crystal, space group, case, method, magnetic moment of Pd at the transition state [Bohr magnetons], saddle-point relaxation volume [Å^3], shortest Pd-Ti interatomic distance at the saddle point [Å]
Ti, P6₃/mmc, Pdᵢ migration, DFT (r2SCAN), 0, 19.5, 2.36